Task: estimate the RPBE ΔSCF on r2SCAN+rVV10 geometries result for a surface Co atom (bonded to H and 9 Co, and to S of the adsorbate; 0.1 Å above the adsorbate-free surface's top heavy atom) beside reacted PhSH (split into C6H5S (on Co) and H (on Co)) on clean (0001) surface of cobalt (at a coverage of 1.19/nm²) (remark: its lab check passed, but had no case like this; its calibration, in a metal, may not carry over; other products may be lower; about the mean of a spin-split line).
Answer: binding energy E_b of the cobalt 2p3/2 level with respect to the Fermi energy after calibration to one experimental line 778.18 eV

Task: estimate the PBEsol ΔSCF on r2SCAN+rVV10 geometries result for a surface Co atom (bonded to H and 7 Si; 0.6 Å below the adsorbate-free surface's top heavy atom) beside reacted B2H6 (split into B2H5 (on Co and Si) and H (on Co)) on CoSi₂(111) (bare, Si-Co-Si termination) (at a coverage of 0.91/nm²) (remark: its lab check passed, but had no case like this; its calibration, in a metal, may not carry over; other products may be lower).
Answer: binding energy E_b of the cobalt 2p3/2 level with respect to the Fermi energy after calibration to one experimental line 778.55 eV